Calculated properties

Calculations on aluminum atom replacing molybdenum next to a missing sulfur atom in a free-standing 2H-MoS₂ monolayer with r2SCAN+rVV10 (remark: such values missed their lab check) yield a (-1/-2) level relative to the valence band maximum of 2.18 eV, a (-1/-2) level's depth below the conduction band minimum of -0.41 eV and an ε(-1/-2) − E_vac of -3.98 eV.
Calculations on the (B_Si + C_Si) complex in β-Si₃N₄ (net spin 1 μB at charge -2 and 0 μB at charge -3) with HSE06 (remark: the pair isn't bound at some charges) yield a (-2/-3) level relative to the valence band maximum of 4.77 eV and a (-2/-3) level's depth below the conduction band minimum of 0.99 eV.
Calculations on the Mo_Zr defect in orthorhombic PbZrO₃ with r2SCAN with HSE06 band edges (remark: less sure for a partly filled d or f shell; a charge may not be stable; the host's gap is unsure) yield a (+1/0) level relative to the valence band maximum of 2.55 eV, a donor ionization energy (+1/0) of 1.30 eV, an acceptor ionization energy (0/-1) of 2.73 eV, a (0/-1) level's depth below the conduction band minimum of 1.12 eV, a (-1/-4) level relative to the valence band maximum of 3.75 eV and a (-1/-4) level's depth below the conduction band minimum of 0.10 eV.
Calculations on the (P_C + V_C) complex in 4H-SiC (on the quasi-cubic site of C and the quasi-cubic site of C, net spin 0 μB at charge +3 and 1 μB at charge +2) with r2SCAN (remark: the pair isn't bound at some charges; this method missed its lab check) yield a (+3/+2) level relative to the valence band maximum of 0.47 eV and a (+3/+2) level's depth below the conduction band minimum of 2.14 eV.
With r2SCAN with HSE06 band edges, we obtain for the Se_O defect in zircon-type HfSiO₄ (remark: the host's gap may be too narrow; the carriers probably lie mostly on the host's atoms) a (0/-2) level relative to the valence band maximum of 5.82 eV and a (0/-2) level's depth below the conduction band minimum of 1.42 eV.
Calculations on a vacancy of O next to interstitial H in α-quartz SiO2 (space group P3221) (net spin 1 μB at charge 0 and 0 μB at charge -1, in a metastable form at charge 0) with r2SCAN (remark: one charge is never the lowest (negative U); this method missed its lab check) yield an acceptor ionization energy (0/-1) of 4.35 eV and a (0/-1) level's depth below the conduction band minimum of 2.26 eV.
Calculations on the Ba_Zn defect in ordered Mg₀.₂₅Zn₀.₇₅Se (space group P4̄3m) (an ordered alloy) with DD-RSH-CAM yield a (+1/0) level relative to the valence band maximum of 0.34 eV and a donor ionization energy (+1/0) of 3.03 eV.
Calculations on Cu on Y's site in cubic Y2O3 (space group Ia-3) (on the Y site with 6 O neighbours at a mean 2.28 Å, net spin 1 μB at charge +1 and 2 μB at charge 0, in a metastable form at charge +1) with DD-r2SCAN (remark: may be a broken-symmetry spin state; the host itself traps this carrier about as well) yield a (+1/0) level relative to the valence band maximum of 1.19 eV and a donor ionization energy (+1/0) of 5.63 eV.
With r2SCAN with HSE06 band edges, we obtain for P on Zn's site in zinc-blende ZnS (space group F-43m) (remark: the host's gap may be too narrow) a (+1/0) level relative to the valence band maximum of 1.81 eV, a donor ionization energy (+1/0) of 1.56 eV, an acceptor ionization energy (0/-1) of 2.61 eV and a (0/-1) level's depth below the conduction band minimum of 0.77 eV. In the lab, ZnS (phase not stated) shows a defect level above the valence band of 550 meV (for P, acceptor).
Calculations on Pb on Al's site in MgAl2O4 spinel (space group Fd-3m) with G0W0 from r2SCAN + r2SCAN relaxation energies (remark: spin-orbit coupling matters here, and is left out; a charge may not be stable; the host's gap may be too narrow; not converged with the cell's size; not checked against measurements) yield a (+1/0) level relative to the valence band maximum of 4.67 eV and an acceptor ionization energy (0/-1) of 4.67 eV.
With r2SCAN, we obtain for a vacancy of O next to a vacancy of Zn in wurtzite ZnO (space group P63mc) (net spin 1 μB at charge +1 and 0 μB at charge 0) (remark: one charge would lose its carrier to a band; this method missed its lab check) a (+1/0) level relative to the valence band maximum of -0.01 eV and a donor ionization energy (+1/0) of 1.27 eV.
Calculations on interstitial Ti in Ge4Se3S (space group P-1) (an ordered alloy) with r2SCAN+rVV10 with HSE06 band edges (remark: a lower state may be missing; less sure for a partly filled d or f shell; a charge may not be stable) yield a (+4/+3) level relative to the valence band maximum of 0.05 eV, a (+4/+3) level's depth below the conduction band minimum of 1.40 eV, an acceptor ionization energy (0/-1) of 1.10 eV, a (0/-1) level's depth below the conduction band minimum of 0.35 eV, a (-1/-2) level relative to the valence band maximum of 1.33 eV and a (-1/-2) level's depth below the conduction band minimum of 0.12 eV.
Calculations on Si on Hf's site next to a vacancy of O in HfZrO4 (space group Pc) (on the O site with 2 Hf + 1 Zr neighbours at a mean 2.11 Å, net spin 0 μB at charge 0 and 1 μB at charge -1, in a metastable form at charge 0) with HSE06 yield an acceptor ionization energy (0/-1) of 4.64 eV and a (0/-1) level's depth below the conduction band minimum of 0.97 eV.
With HSE06, we obtain for an adatom of Si on free-standing monolayer InSe (remark: such values missed their lab check) a (+2/+1) level relative to the valence band maximum of 0.48 eV, a (+2/+1) level's depth below the conduction band minimum of 1.79 eV and an ε(+2/+1) − E_vac of -5.96 eV.
With HSE06 + a hydrogenic model with r2SCAN's band mass, we obtain for the Naᵢ defect in ordered Mg₀.₅Zn₀.₅O (space group Pmc2₁) (an ordered alloy) (remark: a lower state may be missing; the host's gap may be too narrow; this method missed its lab check) a (+1/0) level relative to the valence band maximum of 3.78 eV and a donor ionization energy (+1/0) of 0.08 eV.
Calculations on Se on O's site in ZrSiO4 (space group I41/amd) with r2SCAN with HSE06 band edges (remark: an unsure finite-size correction; the host's gap may be too narrow) yield a (+4/+3) level relative to the valence band maximum of 1.90 eV and a (+4/+3) level's depth below the conduction band minimum of 4.54 eV.